Task: estimate the hybrid DFT (HSE06) result for a gold substitutional complexed with a germanium substitutional in diamond cubic Si (charge 0, spin 3/2, about C3v symmetry, nucleus: Si with 4 Si at 2.35 to 2.36 Å, 5.91 Å from the atom with the most spin, mean of 3 alike) (remark: the ground state is unsure; the isotropic part lacks core polarization).
Answer: Si-29 contact hyperfine constant -7.40 MHz and silicon-29 dipolar hyperfine coupling constant (A∥ − A_iso)/2 -1.54 MHz

Task: estimate the PBEsol on HSE06 geometries result for a nitrogen dopant on an oxygen site complexed with a nitrogen dopant on an oxygen site in HfSiO₄ (#141) (charge +1, spin 1/2, about C1 symmetry, nucleus: Si with 3 O at 1.62 Å and 1 N at 1.76 Å, 2.56 Å from the atom with the most spin) (remark: a lower, rearranged state exists; the isotropic part lacks core polarization).
Answer: Si-29 contact hyperfine constant -57.6 MHz and silicon-29 dipolar hyperfine coupling constant (A∥ − A_iso)/2 -6.18 MHz

Task: estimate the r2SCAN on HSE06 geometries result for a native silicon interstitial in 4H-SiC (4H polytype, charge +1, spin 1/2, about C1 symmetry, nucleus: Si with 4 C at 1.82 to 2.03 Å and 1 Si at 2.35 Å, 3.43 Å from the atom with the most spin) (remark: this charge is never the stable one; probably depends on the cell's size; sensitive to the k-mesh; rough, as it's sensitive to the k-mesh; the isotropic part lacks core polarization).
Answer: Si-29 contact hyperfine constant -43.6 MHz and silicon-29 dipolar hyperfine coupling constant (A∥ − A_iso)/2 -6.09 MHz

Task: estimate the PBEsol on HSE06 geometries result for a silver dopant on a silicon site in beta-Si₃N₄ (charge -1, spin 1, about Cs symmetry, nucleus: Si with 4 N at 1.67 to 1.74 Å, 3.2 Å from the atom with the most spin) (remark: the isotropic part lacks core polarization).
Answer: Si-29 contact hyperfine constant 3.53 MHz and silicon-29 dipolar hyperfine coupling constant (A∥ − A_iso)/2 -0.88 MHz

Q: What does r2SCAN on HSE06 geometries give for Ge on Si's site next to Mg on Si's site in alpha-quartz SiO2 (P3221) (charge -1, spin 1/2, about C1 symmetry, nucleus: Si with 4 O at 1.61 to 1.63 Å, 3.76 Å from the atom with the most spin) (remark: HSE06, which gave the structure, may spread the hole too far; the isotropic part lacks core polarization)?
A: The Si-29 contact hyperfine constant is 20.5 MHz and the silicon-29 dipolar hyperfine coupling constant (A∥ − A_iso)/2 is -1.33 MHz.

Task: estimate the PBEsol on HSE06 geometries result for a vanadium dopant on a silicon site in sinoite (Si₂N₂O) (charge 0, spin 1/2, about C1 symmetry, nucleus: Si with 1 O at 1.62 Å and 3 N at 1.70 to 1.73 Å, 3.01 Å from the atom with the most spin) (remark: the isotropic part lacks core polarization).
Answer: Si-29 contact hyperfine constant -14.8 MHz and silicon-29 dipolar hyperfine coupling constant (A∥ − A_iso)/2 -1.49 MHz

Task: estimate the PBEsol on HSE06 geometries result for Al on Si's site next to a vacancy of O in ZrSiO4 (I41/amd) (charge 0, spin 1/2, about Cs symmetry, nucleus: Si with 4 O at 1.63 to 1.65 Å, 5.51 Å from the atom with the most spin) (remark: the isotropic part lacks core polarization).
Answer: Si-29 contact hyperfine constant -18.0 MHz and silicon-29 dipolar hyperfine coupling constant (A∥ − A_iso)/2 -0.54 MHz

Task: estimate the r2SCAN on HSE06 geometries result for interstitial Co in zinc-blende SiGe (F-43m) (an ordered alloy, charge 0, spin 3/2, about Td symmetry, nucleus: Si with 4 Ge at 2.41 to 2.44 Å and 1 Co at 2.44 Å, 2.44 Å from the atom with the most spin, mean of 4 alike) (remark: the isotropic part lacks core polarization).
Answer: Si-29 contact hyperfine constant -13.8 MHz and silicon-29 dipolar hyperfine coupling constant (A∥ − A_iso)/2 0.75 MHz